Calculated properties

NaCoF3 in Pnma, no. 62, (001)-oriented surface, film 10.7 angstroms in thickness
functional: r2SCAN
remark: not the ground state
magnetic moment per atom: 0.60 μB per atom